Computed values

At the harmonic transition-state theory on rev-vdW-DF2 level, loss of a C atom from COH* to the Al/Ni-terminated NiAl(110) surface, leaving OH* + C* (remark: this method missed its lab check on barriers) shows a lg(k_fwd/s⁻¹) at 200 °C of 9.3, a lg(k_fwd/s⁻¹) at 300 °C of 9.9, a lg(k_fwd/s⁻¹) at 400 °C of 10.3 and a log10 of the backward rate constant in site⁻¹ s⁻¹ at 300 °C and unit coverages of 1.6.

At the harmonic transition-state theory on optB88-vdW//rev-vdW-DF2 level, Ru(0001): cyclo[C(CH2CH3)CH2CH2CHCHCH]* → cyclo[C(CH2CH3)CH2CHCHCHCH]* + H* (remark: the same calculation in rev-vdW-DF2 missed its lab check on barriers) shows a lg(k_fwd/s⁻¹) at 200 °C of 12.9, a lg(k_fwd/s⁻¹) at 300 °C of 12.8, a lg(k_fwd/s⁻¹) at 400 °C of 12.8, a log10 of the backward rate constant in site⁻¹ s⁻¹ at 300 °C and unit coverages of 5.7 and a log10 of the reactive uptake coefficient per gas-surface collision at T = 300 °C of 0.0.

At the harmonic transition-state theory on RPBE//rev-vdW-DF2 level, the reaction Rh(CH2CHCH2)(CO)* → Rh(CH2CHCH2)* + CO* on Si-terminated MnP-type RhSi(011) (axes b < a < c) (remark: only an estimate, as no saddle converged) shows a lg(k_fwd/s⁻¹) at 200 °C of -2.8, a lg(k_fwd/s⁻¹) at 300 °C of -0.2, a lg(k_fwd/s⁻¹) at 400 °C of 1.6 and a log10 of the backward rate constant in site⁻¹ s⁻¹ at 300 °C and unit coverages of 3.1.

According to harmonic transition-state theory on r2SCAN+rVV10//rev-vdW-DF2, the reaction SiCl2I* → SiCl2* + I* on Ni/Si-terminated NiSi(111) (remark: the same calculation in rev-vdW-DF2 missed its lab check on barriers) has a lg(k_fwd/s⁻¹) at 200 °C of 11.9, a lg(k_fwd/s⁻¹) at 300 °C of 12.0, a lg(k_fwd/s⁻¹) at 400 °C of 12.1 and a log10 of the backward rate constant in site⁻¹ s⁻¹ at 300 °C and unit coverages of 5.7.

At the harmonic transition-state theory on RPBE//rev-vdW-DF2 level, Al(N(CH3)2)Br* decomposition to Al(N(CH3)2)* + Br* on the aluminum-terminated (110) surface of Al3Ti shows a lg(k_fwd/s⁻¹) at 200 °C of 4.5, a lg(k_fwd/s⁻¹) at 300 °C of 6.0, a lg(k_fwd/s⁻¹) at 400 °C of 7.0 and a log10 of the backward rate constant in site⁻¹ s⁻¹ at 300 °C and unit coverages of 13.0.

According to harmonic transition-state theory on rev-vdW-DF2, the conversion of Al(CH3CH(CH2)CH3)2* and ScBr3* into Al(CH3CH(CH2)CH3)2Br* and ScBr2* on aluminum/scandium-terminated Al3Sc(111) (remark: this method missed its lab check on barriers; no saddle was found on the path) has a log10 of the forward rate constant in s⁻¹ at 200 °C, per site at unit coverages of 4.0, a log10 of the forward rate constant in s⁻¹ at 300 °C, per site at unit coverages of 5.6, a log10 of the forward rate constant in s⁻¹ at 400 °C, per site at unit coverages of 6.7 and a log10 of the backward rate constant in site⁻¹ s⁻¹ at 300 °C and unit coverages of 13.1.

At the harmonic transition-state theory on r2SCAN+rVV10//rev-vdW-DF2 level, the H-transfer step NH3(ad) + hfac(ad) → NH2(ad) + hfacH(ad) on the (111) facet of Ir (Hhfac: hexafluoroacetylacetone (enol), hfac: hexafluoroacetylacetonate) (remark: the same calculation in rev-vdW-DF2 missed its lab check on barriers; a lower minimum lies just before the saddle) shows a log10 of the forward rate constant in s⁻¹ at 200 °C, per site at unit coverages of 3.9, a log10 of the forward rate constant in s⁻¹ at 300 °C, per site at unit coverages of 5.3 and a log10 of the forward rate constant in s⁻¹ at 400 °C, per site at unit coverages of 6.3.

At the harmonic transition-state theory on rev-vdW-DF2 level, B–Cl bond cleavage in adsorbed BCl on W(110), leaving B* and Cl* (remark: this method missed its lab check on barriers) shows a lg(k_fwd/s⁻¹) at 200 °C of 6.5, a lg(k_fwd/s⁻¹) at 300 °C of 7.4, a lg(k_fwd/s⁻¹) at 400 °C of 8.1 and a log10 of the backward rate constant in site⁻¹ s⁻¹ at 300 °C and unit coverages of 3.4.

According to harmonic transition-state theory on rev-vdW-DF2, the reaction COOH* → COH* + O* on Ni(111) (remark: this method missed its lab check on barriers) has a lg(k_fwd/s⁻¹) at 200 °C of 1.2, a lg(k_fwd/s⁻¹) at 300 °C of 3.2, a lg(k_fwd/s⁻¹) at 400 °C of 4.6 and a log10 of the backward rate constant in site⁻¹ s⁻¹ at 300 °C and unit coverages of 0.5.

At the harmonic transition-state theory on RPBE//rev-vdW-DF2 level, AlBrI2(ads) → AlBrI(ads) + I(ads) on Al-terminated γ-TiAl(110) (remark: the saddle is mainly another motion than the bond's breaking) shows a lg(k_fwd/s⁻¹) at 200 °C of 11.9, a lg(k_fwd/s⁻¹) at 300 °C of 12.0, a lg(k_fwd/s⁻¹) at 400 °C of 12.0, a log10 of the backward rate constant in site⁻¹ s⁻¹ at 300 °C and unit coverages of 10.8 and a log10 of the reactive uptake coefficient per gas-surface collision at T = 300 °C of 0.0.

At the harmonic transition-state theory on RPBE//rev-vdW-DF2 level, the decomposition of surface-bound Al(N(CH3)2) to an adsorbed aluminum atom and adsorbed N(CH3)2 on the molybdenum (321) surface shows a lg(k_fwd/s⁻¹) at 200 °C of 8.2, a lg(k_fwd/s⁻¹) at 300 °C of 9.1, a lg(k_fwd/s⁻¹) at 400 °C of 9.7 and a log10 of the backward rate constant in site⁻¹ s⁻¹ at 300 °C and unit coverages of 4.8.

At the harmonic transition-state theory on rev-vdW-DF2 level, the reaction H2* + I* → HI* + H* on Cu(111) (remark: this method missed its lab check on barriers; probably too high; only an estimate, as no saddle converged) shows a log10 of the forward rate constant in s⁻¹ at 200 °C, per site at unit coverages of -2.4, a log10 of the forward rate constant in s⁻¹ at 300 °C, per site at unit coverages of -0.2, a log10 of the forward rate constant in s⁻¹ at 400 °C, per site at unit coverages of 1.3 and a log10 of the backward rate constant in site⁻¹ s⁻¹ at 300 °C and unit coverages of 12.8.

At the harmonic transition-state theory on RPBE//rev-vdW-DF2 level, the reaction TiCl2* + H* → TiCl* + HCl* on Si/Ti-terminated C54-TiSi2(131) (axes a < b < c) (remark: freeing the products takes more than this barrier; the saddle is mainly another motion than the bond's breaking; a reactant or product has no intact minimum) shows a log10 of the forward rate constant in s⁻¹ at 200 °C, per site at unit coverages of -16.2, a log10 of the forward rate constant in s⁻¹ at 300 °C, per site at unit coverages of -10.9 and a log10 of the forward rate constant in s⁻¹ at 400 °C, per site at unit coverages of -7.1.

According to harmonic transition-state theory on r2SCAN+rVV10//rev-vdW-DF2, the BO(a) → B(a) + O(a) dissociation step on the Si-terminated CoSi2(111) facet (remark: the same calculation in rev-vdW-DF2 missed its lab check on barriers; only an estimate, as no saddle converged) has a lg(k_fwd/s⁻¹) at 200 °C of -7.4, a lg(k_fwd/s⁻¹) at 300 °C of -4.2, a lg(k_fwd/s⁻¹) at 400 °C of -1.9 and a log10 of the backward rate constant in site⁻¹ s⁻¹ at 300 °C and unit coverages of 9.4.

According to harmonic transition-state theory on r2SCAN+rVV10//rev-vdW-DF2, the dissociation of adsorbed CNC(CH3)NC into adsorbed CNC(CH2)NC and H on Co(0001) (remark: the same calculation in rev-vdW-DF2 missed its lab check on barriers) has a lg(k_fwd/s⁻¹) at 200 °C of -3.1, a lg(k_fwd/s⁻¹) at 300 °C of -0.5, a lg(k_fwd/s⁻¹) at 400 °C of 1.3 and a log10 of the backward rate constant in site⁻¹ s⁻¹ at 300 °C and unit coverages of 4.2.

According to harmonic transition-state theory on rev-vdW-DF2, CH3CH2CH3* → CH3CHCH3* + H* on the Si-terminated NiSi2(111) surface (remark: this method missed its lab check on barriers) has a lg(k_fwd/s⁻¹) at 200 °C of -2.0, a lg(k_fwd/s⁻¹) at 300 °C of 0.4, a lg(k_fwd/s⁻¹) at 400 °C of 2.1, a log10 of the backward rate constant in site⁻¹ s⁻¹ at 300 °C and unit coverages of -2.3 and a log10 of the reactive uptake coefficient per gas-surface collision at T = 300 °C of -12.5.